| Crystal | Space group | Case | Method | Remark | Result |
|---|---|---|---|---|---|
| L-antimony(III) oxyfluoride | - | fluorine self-interstitial (F_i), in the growth that favours it most | r²SCAN+rVV10 with HSE06 band edges | - | formation energy (E_F = E_g/2) 0.34 eV |
| Zr2Pd9Au | P4/mmm | 197Au Mössbauer spectrum | DFT-r2SCAN | - | nuclear quadrupole splitting of Au 0.44 mm/s; electric field gradient V_zz at Au 4.11 ×10²¹ V/m²; EFG asymmetry parameter η at the Au site 0.00 |
| zinc-blende Ge0.5Si0.5 | F-43m | gold replacing germanium (Au_Ge) | DFT-HSE06 | - | zero-phonon line energy E_ZPL for capture of an electron by the defect with charge 0 0.64 eV; relaxation energy for electron capture in charge state 0 0.19 eV; average phonon energy for electron capture in charge state 0 32 meV; peak photon energy emitted if electron capture by the 0 charge state is radiative 0.45 eV; emission bandwidth at 300 K for electron capture by a center of charge 0 0.25 eV |
| MgZr | P4/nmm | - | DFT-r2SCAN | - | average Bader charge of Mg 0.29 e |
| Rb5AuOBr2 | Cmcm | 197Au Mössbauer effect | r²SCAN+rVV10 | - | nuclear quadrupole splitting of Au -0.74 mm/s; electric field gradient V_zz at Au -6.97 ×10²¹ V/m²; EFG asymmetry parameter η at the Au site 0.19 |
| Sr3Pd2Au2Sn4 | Immm | - | DFT-r2SCAN | - | Au quadrupolar coupling magnitude 429 MHz; highest nuclear quadrupole resonance frequency of gold 219 MHz |
| Ba2CePaO6 | Fm-3m | - | r²SCAN shifted to the HSE06 gap | - | maximum theoretical PV efficiency for a 0.5-micrometer-thick absorber (direct absorption only) 6.3 % |
| La2RhIrGa | P4/nmm | 193Ir Mössbauer effect | DFT-r2SCAN | - | nuclear quadrupole splitting of Ir 2.66 mm/s; electric field gradient V_zz at Ir 17.2 ×10²¹ V/m²; EFG asymmetry parameter η at the Ir site 0.00 |
| MnFe6Ga6 | Immm | - | r²SCAN + spin-orbit coupling | - | magneto-crystalline anisotropy energy density K_MCA 0.058 MJ/m³; magnetic anisotropy ΔE 0.0093 meV per magnetic atom; magnetic anisotropy field H_K 0.13 T; magnetic hardness parameter 0.24; theoretical (BH)_max 103 kJ/m³ |
| LiGdPdSn | F-43m | - | r²SCAN + spin-orbit coupling | - | Gd orbital magnetic moment (spin quantization axis along [1 −1 1]) 0.001 μB; Gd orbital magnetic moment (spin quantization axis along [110]) -0.003 μB |
| Fe2NiGaN | P4/mmm | - | r²SCAN + spin-orbit coupling | - | magneto-crystalline anisotropy energy density K_MCA 0.70 MJ/m³; magnetic anisotropy ΔE 0.12 meV per magnetic atom |
| arsenopyrite-type RuSbTe | - | - | DFT-r2SCAN | - | h⁺ polaron eff. mass 0.94 m_0 |
| MgCd2Te3 | Cc | - | r²SCAN+rVV10 | - | square root of the a-axis mean-square displacement of Te at 298 K 0.133 Å; root mean square displacement (RMSD) of Te along the crystallographic b axis at 298 K 0.132 Å; square root of the c-axis mean-square displacement (MSD) of Te at 298 K 0.134 Å |
| La2(CN2)NCl | Cmmm | at 600 K | DFT-r2SCAN | - | lattice thermal conductivity κ_L of an individual 100 nm crystallite along the a axis 1.3 W/(m K); grain-interior phonon thermal conductivity parallel to b at 100 nm grain size 1.6 W/(m K); c-axis κ_ph within one 100 nm crystallite 3.0 W/(m K) |
| YIr4Si2 | P42/mnm | 193Ir Mössbauer effect | DFT-r2SCAN | - | nuclear quadrupole splitting of Ir -2.33 mm/s; electric field gradient V_zz at Ir -14.7 ×10²¹ V/m²; EFG asymmetry parameter η at the Ir site 0.40 |
| Sn4GeTe4Se | R3m | conduction electrons | r²SCAN + spin-orbit coupling | The undoped crystal's own electrons and holes change the coefficient by 10 μV/K or more up to 10¹⁸ per cm³ at 300 K, up to 10¹⁹ at 600 K and up to 10²⁰ at 900 K, and the second set's often at heavier doping and lower temperature too. Those values hang on the gap, and on giving electrons and holes the same relaxation time. r2SCAN usually makes a gap too narrow. HSE06 gives these bands a gap of 0.17 eV | highest power factor normalised by the relaxation time at 300 K with a Seebeck coefficient of magnitude no less than 100 microvolts per K 13 ×10¹⁰ W/(m K² s); highest power factor normalised by the relaxation time at 600 K with a Seebeck coefficient of magnitude no less than 100 microvolts per K 60 ×10¹⁰ W/(m K² s) |
| SrAu2Ga | R-3m | - | DFT-r2SCAN | - | Au quadrupolar coupling magnitude 299 MHz; highest nuclear quadrupole resonance frequency of gold 150 MHz |
| CIPSe | P-31c | p-type conduction | r²SCAN + spin-orbit coupling | The undoped crystal's own electrons and holes change the coefficient by 10 μV/K or more up to 10¹⁹ per cm³ at 600 K and up to 10²⁰ at 900 K, and the second set's often at heavier doping and lower temperature too. Those values, of which some even have their sign reversed, hang on the gap, and on giving electrons and holes the same relaxation time. r2SCAN usually makes a gap too narrow | (S²σ/τ)_max at T = 600 K 18 ×10¹⁰ W/(m K² s) |
| TaPtAl | F-43m | - | DFT-r2SCAN | - | h⁺ polaron eff. mass 0.30 m_0 |
| AuGaTe3 | P-1 | - | r²SCAN+rVV10 | - | electric field gradient V_zz at Au 23.4 ×10²¹ V/m²; EFG asymmetry parameter η at the Au site 0.35; Au quadrupolar coupling magnitude 310 MHz; highest nuclear quadrupole resonance frequency of gold 158 MHz |
| amorphous Fe64Si19Zr17 | - | - | DFT-r2SCAN | a learned potential made the glass; the density missed its lab check | E 131.319 GPa; mean coordination by solid-angle shells 12.280; mean bond length by solid-angle shells 2.679 Å |
| Ba2Ni2In | C2/m | - | r²SCAN+rVV10 | - | maximum ρλ over the transport axes 62.4 ×10⁻¹⁶ Ω m² |
| Mg5Au4Ga4 | I4/m | - | DFT-r2SCAN | - | electric field gradient V_zz at Au -3.25 ×10²¹ V/m²; EFG asymmetry parameter η at the Au site 0.80; Au quadrupolar coupling magnitude 43.0 MHz; highest nuclear quadrupole resonance frequency of gold 23.7 MHz |
| ordered Ba0.5Ca0.5Au | P63/mmc | - | DFT-r2SCAN | - | electric field gradient V_zz at Au 5.99 ×10²¹ V/m²; EFG asymmetry parameter η at the Au site 0.00; Au quadrupolar coupling magnitude 79.3 MHz; highest nuclear quadrupole resonance frequency of gold 39.6 MHz |
| Zn3ScAlO6 | R3m | - | DFT-r2SCAN | signs depend on the cell's orientation | NLO coefficient d22 0.10 pm/V |
| V2FeB2 | P4/mbm | - | r²SCAN + spin-orbit coupling | - | magneto-crystalline anisotropy energy density K_MCA -0.29 MJ/m³; magnetic anisotropy ΔE -0.085 meV per magnetic atom |
| Mn3CoPt12 | P4/mmm | - | r²SCAN + spin-orbit coupling | - | Co orbital moment for magnetization along the c axis 0.063 μB; orbital moment of Co for a-axis magnetisation 0.072 μB |
| α-AgGaO2 | R-3m | C on O's site | r²SCAN with HSE06 band edges | further charges may be stable | transition level (4+/3+) above E_v 0.43 eV; triple donor level (3+/2+) above E_v 0.72 eV; triple donor level (3+/2+) below E_c 1.30 eV; double donor level (2+/1+) above E_v 0.78 eV; double donor level (2+/1+) below E_c 1.24 eV |
| Lu6WO12 | R-3 | chlorine replacing oxygen (Cl_O), site 18f at 0.03 0.18 0.89, in the growth that favours it most | r²SCAN with HSE06 band edges | further charges may be stable | formation energy (E_F = E_g/2) 0.91 eV |
| Hf2Pd6Au | C2/m | 197Au Mössbauer spectrum | DFT-r2SCAN | - | nuclear quadrupole splitting of Au -2.59 mm/s; electric field gradient V_zz at Au -24.2 ×10²¹ V/m²; EFG asymmetry parameter η at the Au site 0.19 |
| Cu2HgMnS4 | I-42m | - | DFT-r2SCAN | - | EFG asymmetry parameter η at the S site 0.11 |
| I41md NbP(001) on R-3c AlF3(10-14) | - | - | r²SCAN+rVV10 with HSE06 band edges | this method failed a lab check: a barrier's change between two metals on one substrate | n-type SBH 1.57 eV; p-type SBH 9.18 eV |